cubic barium titanate, +0.75% isotropic strain within the (001) plane; optB88-vdW (remark: doubtful); orientationally averaged effective hole mass (harmonic average) 1.144 m₀
AlAsInSb (Pmm2); PET-OMat-S (machine-learned potential); mean atomic volume 29.7 Å^3/atom